Computed values

PBEsol gives a slab model of the (11-20) surface of ScTlGeCl6 (about 10 Å thick (on the ordered crystal's own axes), with F for the outermost Cl) a mean distance to the nearest neighbour of 2.403 Å, a height between the outermost atoms of 8.842 Å and a distance from a replaced site to the nearest atom of the rest of the film of 1.878 Å. HSE06 predicts that a (100)-oriented surface of orthorhombic Ba2CaS3 (No. 71) (8.6 Å film) has a mean distance to the nearest neighbour of 2.853 Å, a distance between the film's outermost nuclei of 6.556 Å and a shortest distance between two atoms of 2.670 Å. r2SCAN predicts that a (111)-oriented surface of cubic YbPb3 (No. 221) (5.6 Å film) (remark: doubtful) has a mean distance to the nearest neighbour of 3.385 Å and a shortest distance between two atoms of 3.369 Å. r2SCAN gives the (311) surface of CrIr3 (Pm-3m) (5.7 Å film) a mean distance to the nearest neighbour of 2.590 Å, a distance between the film's outermost nuclei of 4.366 Å and a shortest distance between two atoms of 2.572 Å. r2SCAN predicts that a (11-20)-oriented surface of hexagonal SrAuP (No. 187) (6.4 Å film) has a mean distance to the nearest neighbour of 2.632 Å, a distance between the film's outermost nuclei of 4.525 Å and a shortest distance between two atoms of 2.404 Å. r2SCAN predicts that the (100) surface of Zn3SSeTe (Imm2) (6.1 Å film) has a mean distance to the nearest neighbour of 2.390 Å, a distance between the film's outermost nuclei of 4.693 Å and a shortest distance between two atoms of 2.297 Å. PBEsol predicts that a (100)-oriented surface of tetragonal UMn4P2 (No. 136) (7.0 Å film) (remark: doubtful) has a mean distance to the nearest neighbour of 2.344 Å, a distance between the film's outermost nuclei of 6.389 Å and a shortest distance between two atoms of 2.249 Å. HSE06+D3 gives a sheet of InGa5Se5S (Cm) (1 layer) a mean distance to the nearest neighbour of 2.439 Å, a height between the outermost atoms of 4.967 Å, a lattice constant a of 3.776 Å and a lattice constant b of 19.62 Å. r2SCAN predicts that a (10-11)-oriented surface of rhombohedral Mg8LaSb6 (No. 148) (13.3 Å film) has a mean distance to the nearest neighbour of 2.895 Å, a distance between the film's outermost nuclei of 12.06 Å and a shortest distance between two atoms of 2.809 Å. r2SCAN gives a (001)-oriented surface of monoclinic Y2Pt6Al (No. 12) (12.0 Å film) a mean distance to the nearest neighbour of 2.567 Å, a distance between the film's outermost nuclei of 9.662 Å and a shortest distance between two atoms of 2.449 Å. r2SCAN gives a (110)-oriented surface of cubic LaYCu2 (No. 225) (5.0 Å film) a mean distance to the nearest neighbour of 2.770 Å, a distance between the film's outermost nuclei of 3.320 Å and a shortest distance between two atoms of 2.755 Å. r2SCAN gives a (010)-oriented surface of orthorhombic IrNi5 (No. 38) (7.6 Å film) a mean distance to the nearest neighbour of 2.398 Å, a distance between the film's outermost nuclei of 6.283 Å and a shortest distance between two atoms of 2.353 Å.